## Sn3SiO8 (R-3, rhombohedral), on the lattice of Sn3GeO8
PBE results
wavenumber of the lowest-lying optical phonon at the Brillouin zone centre (negative if imaginary): 87.12 cm⁻¹

## BaSrHf2O6 (P4/mmm, tetragonal), +1.2% shear strain between [110] and [001]
PET-OMat-S (machine-learned potential) results
energy relative to the unstrained structure: 0.552 meV atom⁻¹
σ_shear: 1.013 GPa

## Cd2SnSiN4 (Pc, monoclinic), +1.5% shear strain between [010] and [001]
PBE results
average nearest-neighbor distance: 1.964 Å
shortest Cd nearest-neighbour distance: 2.239 Å
longest Cd bond length in the first coordination shell: 2.401 Å

## ZnPdO2 (Pmna, orthorhombic)
PBE results
volume per atom: 12.6 Å³/atom